DFT results

| Compound | Space group | System | Functional | Remark | Result | measured |
|---|---|---|---|---|---|---|
| Ba2SrCaO4 | P2/m | neutral Ba vacancy (site 1 of 2), 32-atom cell | GGA-PBEsol | - | theoretical largest spacing between adjacent energy levels near the Fermi level 2.834 eV; theoretical highest occupied to lowest unoccupied eigenvalue gap 0.000 eV | - |
| chalcopyrite CuAlSe2 | - | B substituting for Cu, 1 in 8 | BEEF-vdW | doubtful: the moment doesn't fit the electron count, so bands are partly filled on this k-mesh | theoretical largest spacing between adjacent energy levels near the Fermi level 0.525 eV; theoretical highest occupied to lowest unoccupied eigenvalue gap 0.000 eV | undoped CuAlSe2 (I-42d): band gap = 2.67 eV (direct) |
| BaSrGeO4 | P21/m | La substituting for Ba, 25% La | vdW-DF-cx | doubtful: the cells may differ in a second way, such as a distortion that only some of them made, so their differences needn't come from the stated change | theoretical largest spacing between adjacent energy levels near the Fermi level 3.602 eV | - |
| WCl3Br | C2/m | Te_Br, sublattice concentration 1/6 | DFT-LDA | - | theoretical largest spacing between adjacent energy levels near the Fermi level 0.220 eV; theoretical highest occupied to lowest unoccupied eigenvalue gap 0.000 eV | - |
| CdSiPAs | Cc | Tl_Cd, sublattice concentration 1/8 | GGA-PBEsol | - | theoretical largest spacing between adjacent energy levels near the Fermi level 0.627 eV; theoretical highest occupied to lowest unoccupied eigenvalue gap 0.000 eV | - |
| GaBNP | - | atomically thin sheet | r²SCAN | - | theoretical largest spacing between adjacent energy levels near the Fermi level 1.651 eV; theoretical highest occupied to lowest unoccupied eigenvalue gap 1.651 eV | - |
| Mn2Cr3AlSe8 | R-3m | neutral Al-on-Cr antisite, 28-atom cell | HISS | - | theoretical largest spacing between adjacent energy levels near the Fermi level 1.469 eV; theoretical highest occupied to lowest unoccupied eigenvalue gap 1.469 eV; total spin magnetic moment of the cell 35 μB; highest spin moment of any atom 4.531 μB | - |
| Te4O9 | R-3 | Cu substituting for Te (6-fold site), 1 in 8 | DD-PBE0 | doubtful: the run may have ended in a false, metastable or unconverged electronic or spin state | theoretical largest spacing between adjacent energy levels near the Fermi level 2.221 eV; theoretical highest occupied to lowest unoccupied eigenvalue gap 0.000 eV; total spin magnetic moment of the cell 0.000 μB; highest spin moment of any atom 0.000 μB | - |